Calculated properties

## BaAg2GeSi (I4mm)
PET-OMat-S (machine-learned potential) results
heat of formation: -0.30 eV atom⁻¹

## zinc selenide (ZnSe) (R-3m)
MACE-MPA-0 (machine-learned potential) results
remark: doubtful: it includes the strain energy of another functional's geometry
heat of formation: -0.60 eV atom⁻¹
measured: ZnSe (F-43m): formation enthalpy = -38 kcal/mol (298 K)

## Ta5In11 (P4mm)
mBEEF results
remark: doubtful: it includes the strain energy of another functional's geometry
heat of formation: 0.25 eV atom⁻¹

## Ti6NiS2 (P-62m)
DFT (r2SCAN) results
heat of formation: -0.87 eV atom⁻¹

## Ni5TiS2 (I4/mmm)
DFT-LDA results
remark: doubtful: it includes the strain energy of another functional's geometry
heat of formation: -0.52 eV atom⁻¹

## C13H10N4O5 (C2)
r²SCAN+D4 results
heat of formation: -0.18 eV atom⁻¹

## Cr2PdB2 (Immm)
r²SCAN-L results
remark: not the ground state; doubtful: it includes the strain energy of another functional's geometry
heat of formation: -0.02 eV atom⁻¹

## Ag2CdGeSSe3 (Cm)
DFT (PBEsol) results
heat of formation: -0.28 eV atom⁻¹

## Na2LaInSe4 (P2/m)
PET-MAD-S 1.6 (machine-learned potential) results
heat of formation: -1.49 eV atom⁻¹

## ordered MoSe1.5Te0.5 (R3m)
DFT-LDA results
remark: doubtful: it includes the strain energy of another functional's geometry
heat of formation: -0.52 eV atom⁻¹

## ScNiPd3In (R3m)
PET-OMat-S (machine-learned potential) results
heat of formation: -0.53 eV atom⁻¹

## Mg2Sc2Ti (I4/mmm)
hybrid DFT (HSE06) results
remark: doubtful: it includes the strain energy of another functional's geometry
heat of formation: -0.01 eV atom⁻¹

## RbZnP (P-6m2)
optB88-vdW results
heat of formation: -0.58 eV atom⁻¹

## ordered MgS0.125Se0.875 (P3m1)
hybrid DFT (HSE06) results
heat of formation: -1.43 eV atom⁻¹

## wurtzite-stannite copper zinc germanium sulfide (Pmn2_1)
SCAN results
remark: doubtful: it includes the strain energy of another functional's geometry
heat of formation: -0.56 eV atom⁻¹

## SrCr7O12 (Im-3)
DFT (PBEsol) results
heat of formation: -2.03 eV atom⁻¹

## Fe6Co2MnNi (P4mm)
hybrid DFT (HSE06) results
remark: doubtful: the cell isn't fully relaxed
heat of formation: -0.15 eV atom⁻¹

## HgPt5Pd2 (I4/mmm)
hybrid DFT (HSE06) results
heat of formation: -0.06 eV atom⁻¹

## Ba4Fe (Pm-3m)
DFT-LDA results
remark: doubtful: it includes the strain energy of another functional's geometry
heat of formation: 0.49 eV atom⁻¹

## Ba3GeAlSn2 (Imm2)
vdW-DF-cx results
remark: doubtful: it includes the strain energy of another functional's geometry
heat of formation: -0.64 eV atom⁻¹

## AgBiSiSe4 (I-4)
DFT (r2SCAN) results
heat of formation: -0.33 eV atom⁻¹

## Rb2LiCrI6 (P-3m1)
DFT (r2SCAN) results
heat of formation: -1.37 eV atom⁻¹

## Co4Ag3Al (Cm), ferromagnetic order
DFT (PBEsol) results
heat of formation: 0.10 eV atom⁻¹

## Pb2MgHgS4 (Pmm2)
DFT (r2SCAN) results
heat of formation: -0.71 eV atom⁻¹

## HgHO (C2/m)
r²SCAN+D3(BJ) results
heat of formation: -0.12 eV atom⁻¹

## Ba2CoWO6 (Fm-3m)
TPSS results
remark: doubtful: it includes the strain energy of another functional's geometry
heat of formation: -2.35 eV atom⁻¹

## CaZnPH (R-3m)
AM05 results
remark: doubtful: it includes the strain energy of another functional's geometry
heat of formation: -0.69 eV atom⁻¹

## Mg4TaNbO9 (P3c1)
DFT (r2SCAN) results
heat of formation: -3.10 eV atom⁻¹

## Hf3Zr3PdSb2 (P-62m)
DFT (r2SCAN) results
heat of formation: -0.67 eV atom⁻¹

## La2SbSe (Imma)
TM results
remark: doubtful: it includes the strain energy of another functional's geometry
heat of formation: -1.69 eV atom⁻¹

## TaNb2W4Ti (R-3m)
DFT (PBEsol) results
heat of formation: -0.05 eV atom⁻¹

## ZrTaPd8 (Cmmm)
MACE-MPA-0 (machine-learned potential) results
heat of formation: -0.27 eV atom⁻¹